DFT results

## Nb5 Ru1 (P4/mmm), neutral Ru-site vacancy, 24-atom supercell
r²SCAN results
density of states N(E) averaged over approximately E_F ± 0.4 eV: 0.952 states/eV per atom

## Nb5VCoRh (Pmm2)
GGA-PBEsol results
density of states N(E) averaged over approximately E_F ± 0.4 eV: 1.017 states/eV per atom
Hill shear modulus: 91.04 GPa
polycrystalline Young's modulus (Hill): 239.2 GPa
max. Γ phonon freq. (computed cell): 309.2 1/cm
ΔE_mix vs. Pm-3 Nb6CoRh and Pm-3 V6CoRh: 29.09 meV/atom
Poisson's ratio from the Hill-averaged bulk and shear moduli: 0.314

## C2 Ca1 N2 S2 (P-1)
HISS results
calculated maximum bandgap in the neighbourhood of the Fermi energy: 5.204 eV
calculated energy gap between occupied and unoccupied states: 5.204 eV

## Ca1 F6 Tc1 (Fm-3m), (110) slab, slab thickness = 8.8 Å
HISS+SOC results
density of states N(E) averaged over approximately E_F ± 0.2 eV: 0.655 states/eV per atom

## In2 La1 Y1 Zn2 (P-3m1), (11-20) slab, slab thickness = 7.0 Å
GGA-PBEsol results
density of states N(E) averaged over approximately E_F ± 0.2 eV: 0.998 states/eV per atom

## Hf5CN4 (I4/mmm)
r2SCAN+SOC results
remark: doubtful
density of states N(E) averaged over approximately E_F ± 0.4 eV: 0.249 states/eV per atom

## Au1 Ir2 Si2 (I4/mmm), (101) slab, slab thickness = 6.9 Å
GGA-PBEsol results
density of states N(E) averaged over approximately E_F ± 0.2 eV: 0.414 states/eV per atom

## ordered In0.5Ga0.5AlBSb3 (C2)
HSE results
remark: doubtful: it includes the strain energy of another functional's geometry
formation energy per atom: 0.12 eV atom⁻¹

## Rh1 Ru2 (P3m1)
MS-B86bl results
density of states N(E) averaged over approximately E_F ± 0.4 eV: 0.927 states/eV per atom

## Cr1 Pd6 V1 (P4/mmm)
r²SCAN results
density of states N(E) averaged over approximately E_F ± 0.4 eV: 0.977 states/eV per atom
near-E_F spin polarization: 51.28 %
maximum local spin moment: 3.504 μ_B

## Ba1 Bi2 O6 (Fddd), W substitutional on Bi, 1 in every 8 substituted
SCAN+rVV10 results
remark: doubtful: it includes the strain energy of another functional's geometry
substitution energy: -5.67 eV

## N2 Te1 Zr2 (P63/mmc), As substitutional on Te, 1 in every 6 substituted
HSE results
density of states N(E) averaged over approximately E_F ± 0.4 eV: 0.083 states/eV per atom

## Al1 As5 In6 P2 (Cm), neutral In-site vacancy (site 3 of 6), 42-atom supercell
r²SCAN results
average outward breathing displacement of the defect's nearest neighbours: -0.304 Å
largest displacement magnitude among host-lattice atoms: 0.329 Å

## AgCl (silver chloride) (P42/mnm), (100) slab, slab thickness = 3.5 Å
HSE results
electron affinity χ: 3.04 eV
experiment: AgCl (Fm-3m): electron affinity = 3 eV

## C1 Si3 (P-6m2), N substitutional on C, 1 in every 8 substituted
r²SCAN results
remark: doubtful
density of states N(E) averaged over approximately E_F ± 0.4 eV: 0.154 states/eV per atom

## chalcopyrite magnesium silicon phosphide, Rh substitutional on Si, 1 in every 10 substituted
GGA-PBEsol results
remark: doubtful: the moment doesn't fit the electron count, so bands are partly filled on this k-mesh
total magnetization of the cell: 0.687 μ_B
maximum local spin moment: 0.185 μ_B

## Ag1 O2 Tl1 (R-3m), (11-20) slab, slab thickness = 8.6 Å
HSE results
remark: doubtful: this k-mesh is coarse for a metal
electron affinity χ: 4.94 eV

## ordered GaP0.25As0.375Sb0.375 (P3m1), neutral Sb interstitial, 48 atoms per supercell, pure elements as reference
TM results
remark: doubtful: it includes the strain energy of another functional's geometry
E_f: 2.30 eV

## Mg2Si (P4/nmm), (100) surface, 6.2 Å film
BLYP results
work function φ: 3.14 eV

## Ni12AlSi3 (P4/mmm)
SevenNet-l3i5 (machine-learned potential) results
formation energy per atom: -0.46 eV atom⁻¹

## AcRhH6 (R-3m), Ti substituting for Rh, 1 in 4
DD-r2SCANH results
calculated energy gap between occupied and unoccupied states: 2.140 eV
total magnetization of the cell: 1 μ_B
maximum local spin moment: 0.786 μ_B

## Cu2GeTe3 (Cc), Bi substituting for Ge, 1 in 6
MGGAC results
density of states N(E) averaged over approximately E_F ± 0.4 eV: 0.255 states/eV per atom

## In1 Mg2 Na1 Se4 (Ama2)
DFT-LDA results
calculated E_gap: 0.78 eV

## Ba1 Cu2 Hf1 Se4 (I222), (001) slab, slab thickness = 12.7 Å
HISS results
calculated E_g (direct): 3.076 eV